First-principles data

## zinc-blende gallium monoarsenide in F-43m, No. 216, As-site S neighboring an interstitial H atom, total spin moment of 0 μB in the +2 charge state and 1 μB in the +1 charge state, with a metastable structure in the +1 charge state
DD-r2SCAN + one-dimensional multiphonon theory with HSE06 coupling results
remark: one charge is never the lowest (negative U); the pair isn't bound at some charges; such values missed their lab check badly, and real capture can be far faster
direct MPE hole capture cross section at room temperature (initial charge +1): 1.7e-18 cm²

## bare tetragonal SrTiO3(001), TiO2-ended, ordered monolayer of the thiol C12H26S (R-SH → RS* + H*, R = dodecyl, H* on a surface anion), packing density 4.95 molecules/nm², 3 per supercell
rev-vdW-DF2 results
remark: not checked against measurements; protons moved, so the layer isn't quite the equation's product
energy change per molecule on reaction of the gas with the uncoated surface (negative if energy is released): -1.95 eV
monolayer formation energy per unit area from the uncoated surface and the gas (negative if favourable): -9.7 eV/nm²

## reaction Al(CH3)2(Cp)* → Al(CH3)2* + (Cp)* on Al/Cu-terminated η2-CuAl(001) (axes b < c < a)
r2SCAN+rVV10//rev-vdW-DF2 results
remark: this method puts whole depositions too far uphill
reaction energy with each species adsorbed separately: -0.18 eV

## α-cristobalite SiO2(101) with 4.9 single silanols per nm², band of the antisymmetric Si-Cl stretch of Cl bonded to Si (3 modes per cell) at the reacting site after the step O-SiMe3* + Si2Cl6 → O-Si(SiCl3)Cl2* + SiMe3Cl (earlier: SiMe3(NMe2) binds at O-H and loses NMe2 as HNMe2; SiCl3 = trichlorosilyl), 1.6 nm² cell
r2SCAN+rVV10 results
remark: such values missed their lab check in r2SCAN+rVV10; the product may have lower forms
harmonic vibrational frequency of the band's lowest mode: 576 cm-1
highest harmonic frequency in the band: 605 cm-1
ν̃_harm (E ⊥ surface): 601 cm-1
band position (harmonic, electric vector parallel to the surface): 593 cm-1

## a-GaZnO (Ga:Zn = 1:5), O atom (bonded to 4 Zn; 2.56 Å from the defect) at an O vacancy holding two H (charge 0; as two H on metals; the missing O was bonded to 1 Ga and 3 Zn; nearest metals Ga at 1.6 Å, Zn at 2.1 Å, Zn at 2.2 Å, Zn at 3.0 Å and Zn at 3.5 Å)
r2SCAN results
remark: such values missed their lab check; a learned potential made the glass; includes a lasting rearrangement of the glass
¹⁷O quadrupole coupling constant (C_Q): -2.18 MHz
EFG asymmetry parameter η: 0.67

## Ge dangling bond back-bonded to three Ge atoms near the SiO2/Ge(001) interface, 1.1 Å into the Ge from interface 2, total charge +1, reaction: Ge-H + H in a bond of the channel → bare Ge + H2
HSE06 + transition-state theory with a kT/h prefactor results
remark: one path at one site in one model; not checked against measurements
common logarithm of the forward rate coefficient in s⁻¹, with zero-point correction, at 125 °C: 1.9
common logarithm of the forward rate coefficient in s⁻¹, with zero-point correction, at 400 °C: 6.6

## the second intermediate in the aqueous cleavage of the Si-Ge bond of SiH2(GeH3)-GeH3 (a cluster model of SiGe) by HF2⁻, 4 further explicit waters, etchant at 1 mol/L, associative path; at this point: with the bond broken and a new group on the center
ωB97M-V/SMD//B3LYP-D4 results
Si(central)–Ge(leaving) Wiberg index: 0.07
intrinsic atomic orbital (IAO) charge on the Si center: 0.87 e
leaving Ge atom charge (IAO): -0.31 e
Si–F Wiberg index for the newly created bond: 0.53

## C (carbon) in Fd-3m, No. 227, O-vacancy complex, overall spin moment 2 μB when the defect charge is 0, 3 μB when it is -1
HISS results
remark: the spin is unsure; such values missed their lab check
lattice relaxation energy in charge state 0, starting from the relaxed structure of charge state -1: 1.11 eV
S (q = 0, from the q = -1 geometry): 13
1D effective phonon energy ħΩ, charge 0, 0/-1 CCD: 88 meV
lattice relaxation energy in charge state -1, starting from the relaxed structure of charge state 0: 1.82 eV
S (q = -1, from the q = 0 geometry): 23
1D effective phonon energy ħΩ, charge -1, 0/-1 CCD: 80 meV

## tetragonal rutile tin(IV) oxide, Sn-site Cd, charge 0, spin 1, about D2h symmetry, nucleus: Sn with 6 O at 2.06 to 2.07 Å, 4.21 Å from the atom with the most spin, mean of 8 alike
r2SCAN on HSE06 geometries results
remark: the isotropic part lacks core polarization
Fermi contact term of the ¹¹⁹Sn hyperfine interaction: 11.9 MHz
anisotropic part (A∥ − a)/2 of the ¹¹⁹Sn hyperfine interaction: -0.22 MHz

## amorphous In-Ga oxide (In:Ga = 3:1), O atom (bonded to 4 In; 3.26 Å from the defect) at an O vacancy (charge 0; the missing O was bonded to 4 In; nearest metals In at 1.5 Å, In at 2.2 Å, In at 2.2 Å, In at 2.5 Å and In at 3.7 Å)
r2SCAN results
remark: such values missed their lab check; a learned potential made the glass; the sign means little, as η is near 1
¹⁷O quadrupole coupling constant (C_Q): -1.87 MHz
EFG asymmetry parameter η: 0.90

## CH3CH2OH(ads) → CH3CHOH(ads) + H(ads) on acetylacetonate-covered Ru(0001) (2.5 ligands/nm²), 1.59 nm² cell, acac: acetylacetonate
RPBE//rev-vdW-DF2 results
remark: any barrier to entering the layer is left out
transition-state energy relative to the gas-phase reactant: 1.15 eV

## gaseous SbOF2, name: difluorooxoantimony
binary-encounter-Bethe (BEB) theory on G0W0 levels//ωB97X-D3(BJ) results
remark: not checked against measurements
electron energy E_max at peak ionization cross section: 97 eV

## diffusion of the pair of substitutional Ru and a vacancy on Ni sites along the Σ3 (111)[1-10] symmetric tilt grain boundary in CsCl-type NiAl
RPBE results
remark: not checked against measurements
segregation energy relative to the same defect in bulk NiAl (negative = favourable): -0.26 eV

## bare CoSi2(111), ending in a Si-Co-Si trilayer, ordered monolayer of the amine C18H39N (R-NH2 → RNH2*, R = octadecyl), 5.47 molecules per nm², 2 per cell
r2SCAN+rVV10 on rev-vdW-DF2 geometries results
remark: not checked against measurements
bare-substrate work function: 5.33 eV

## MoCl5 adsorbed on bare rutile TiO2(110), coverage 0.87 per nm², intact
HSE06-D3//r2SCAN+rVV10 results
remark: not checked against measurements; depends on the slab's thickness; at best metastable, as a reacted form is lower in r2SCAN+rVV10
energy of adsorption, negative when adsorption is favorable: -1.29 eV

## C2H6* dissociation to C2H5* + H* on the (110) face of Al-terminated D0₂₃ (ZrAl3-type) ZrAl3
harmonic transition-state theory on optB88-vdW//rev-vdW-DF2 results
remark: the same calculation in rev-vdW-DF2 missed its lab check on barriers
lg(k_fwd/s⁻¹) at 200 °C: -1.9
lg(k_fwd/s⁻¹) at 300 °C: 0.4
lg(k_fwd/s⁻¹) at 400 °C: 2.0
log10 of the site-normalized backward rate constant in s⁻¹ at unit coverages, 300 °C: 2.2
base-10 logarithm of the reactive sticking coefficient at 300 °C: -11.2